At the r2SCAN meta-GGA level, a-CoCrB (atomic ratio Co:Cr:B = 57:30:13) (remark: a learned potential made the glass) shows a density of 7.768 g/cm³, a mean coordination of 12.265, a mean bond length of 2.493 Å and a formation energy of 0.195 eV/atom.
According to r²SCAN+rVV10, melt-quenched amorphous Si21.9Li12.1Al6.5O59.5 (remark: a learned potential made the glass; this method failed its lab check; its conductivities tend to be low) has a Allen-Feldman thermal conductivity (100 K) of 0.477 W/(m K), a Allen-Feldman thermal conductivity (150 K) of 0.685 W/(m K), a Allen-Feldman thermal conductivity (200 K) of 0.832 W/(m K), a Allen-Feldman thermal conductivity (250 K) of 0.938 W/(m K), a Allen-Feldman thermal conductivity (400 K) of 1.12 W/(m K) and a Allen-Feldman thermal conductivity (500 K) of 1.18 W/(m K).